DFT results

* freestanding (110)-oriented tetragonal Hf0.5Zr0.5O2 (P42/nmc) thin film with a thickness of 6 cation layers, Miller indices referred to a 3.6 × 3.6 × 5.2 Å cell, alternating Hf and Zr planes, 2 NH3 adsorbed per 26 Å² cell on each surface: LDA on r²SCAN+rVV10 geometries (remark: not checked against measurements; the bare film is only metastable; it may have no barrier to the lower form; only metastable) [E(slab + n NH3) − E(bare slab) − n E(NH3)]/n -1.387 eV
* Al2SiO5 on GaN(0001), N atom (bonded to 3 Ga at 1.94 to 1.95 Å and 1 Ge at 2.02 Å; bonded to the added Ge; 1.6 Å into the GaN from the interface at the Ga face (0001) of GaN) at a Ga dangling bond (backed by three N) with Ge in place of the Ga (charge 0; 0.6 Å into the GaN from the interface at the Ga face (0001) of GaN) in a stack: PBEsol ΔSCF on HSE06 geometries (remark: atoms' shifts narrowly missed their lab check; one small model of the interface) N 1s XPS peak shift towards higher binding energy from the mean peak position inside defect-free GaN -0.09 eV, initial-state contribution to the N 1s core-level shift relative to the mean line position inside defect-free GaN -0.04 eV, N 1s CLS, final-state term (zero at the mean line inside defect-free GaN) -0.05 eV
* rs-GaN with 12.5 cation% Mg and 4.17 cation% Mo, σ = 0, single SQS configuration, Ga40Mg6Mo2N48: r²SCAN+rVV10 (remark: this method missed its lab check) total energy relative to the wurtzite structure 625.8 meV per formula unit
* GaN (gallium(III) nitride), tin replacing gallium neighboring a vacancy on the nitrogen sublattice, lowest formation energy configuration for each q: hybrid DFT (HSE06) (remark: not checked against measurements) ε(+/0) − Ev 2.59 eV, pressure coefficient of the (+1/0) transition level relative to the valence band maximum -5 meV/GPa, pressure derivative of the (+1/0) level depth below the conduction-band minimum 43 meV/GPa
* Ge (germanium), substitutional cobalt impurity, at the measured lattice, charge -1, spin 1, about C3v symmetry, nucleus: Ge with 4 Ge at 2.45 to 2.47 Å, 3.97 Å from the atom with the most spin, mean of 3 alike: r²SCAN on HSE06 geometries (remark: sensitive to the k-mesh; the isotropic part lacks core polarization) isotropic ⁷³Ge hyperfine constant -4.10 MHz, ⁷³Ge anisotropic hf coupling A_aniso (A∥ = A_iso + 2A_aniso) 0.34 MHz
* vacancy-compensated La-doped Pca2₁ HfO2, La on 6.25% of cation sites and vacancies on 1.56% of O sites, (111) film, +1% biaxial strain, Hf30La2O63 SQS cell, homogeneous polarization switching with polar and spacer layers interchanged: DFT (r2SCAN) (remark: not checked against measurements) activation barrier for ferroelectric switching 55.6 meV per formula unit, reaction energy of polarization switching, E_final − E_initial, without dopant rearrangement 21.7 meV per formula unit, Ps along c (ΔP/2) 41.2 μC/cm2
* RuSi (ruthenium monosilicide) (Pm-3m), added W atom, having replaced one Si by kick-out, that Si pushed off its site: DFT (r2SCAN) local magnetic moment on W 0 μ_B, relaxation volume 31.4 Å³, minimum W-Si distance 2.50 Å, minimum W-Ru distance 2.61 Å
* α-cristobalite SiO2(101) with 2.4 OSiMe3 and 2.4 OH per nm², band of the rock of CH3 bonded to Si (mixed with the antisymmetric Si-C stretch of CH3 bonded to Si; motion of the slab's own bonds; the 2nd highest in wavenumber of 3 such; 5 modes per cell) at the reacting site after the step O-H* + HfCl4 → O-HfCl3* + HCl, 1.6 nm² cell: r²SCAN+rVV10 (remark: not checked against measurements; one of several forms of this termination; the product may have lower forms; less sure, as it couples to atoms that were held) per-cell infrared absorption intensity for light polarized normal to the surface 39 km/mol
* reaction Ni(acac)2* → Ni(CH3C(O)CHC(CH2)O)(acac)* + H* on Ni/Si-terminated NiSi(111) precovered with 1.3 acac per nm², 1.54 nm² cell, acac: acetylacetonate: r²SCAN+rVV10//rev-vdW-DF2 (remark: the same calculation in rev-vdW-DF2 missed its lab check on clean surfaces' barriers; it binds differently on the clean surface) coverage-induced shift of the transition-state energy from its clean-surface value, both relative to the gas phase 1.62 eV
* the gas-phase oxygen transfer Ru(CO)3 + N2O → RuO(CO)3 + N2: transition-state theory with Eckart tunneling on ωB97M-V//ωB97X-D3(BJ) (remark: this method missed its lab check on rates; spin-contaminated; overstated, as the saddle lies below the reactants; a far lower saddle may exist) log10 of the fraction of collisions leading to reaction at 100 °C (high-pressure limit) -3.6, log10 of the fraction of collisions leading to reaction at 200 °C (high-pressure limit) -3.8, log10 of the fraction of collisions leading to reaction at 300 °C (high-pressure limit) -3.9, log10 of the fraction of collisions leading to reaction at 400 °C (high-pressure limit) -3.9
* amorphous In-Ga-Zn-O (In:Ga:Zn = 1:3:2), O atom (neighbours Ga at 1.85 Å (which has 4 O), Ga at 2.13 Å (5 O), In at 2.22 Å (4 O), In at 2.61 Å (4 O); 2.95 Å from the defect) at an O vacancy with one H 2.4 Å away (charge 0; as H on metal; the missing O was bonded to 2 In, 1 Ga and 1 Zn; the metals nearest to the vacant site are In at 2.0 Å, In at 2.1 Å, Ga at 2.2 Å, Zn at 2.5 Å and Zn at 3.6 Å): DFT (r2SCAN) (remark: a learned potential made the glass; this form is never the stable one in HSE06) s-orbital spin population in the atom's PAW sphere 0.015 electrons, on-site p spin magnetisation within the PAW radius 0.064 electrons
* HfC (hafnium monocarbide) (Fm-3m), dissolved Ag, chemical potentials bounded by the elemental phases or spontaneous vacancy formation, competing compounds not considered: DFT (r2SCAN) (remark: not checked against measurements) equilibrium Ea for interstitial diffusion from the ground-state site, Hf-rich 7.09 eV, equilibrium Ea for interstitial diffusion from the ground-state site, C-rich 5.64 eV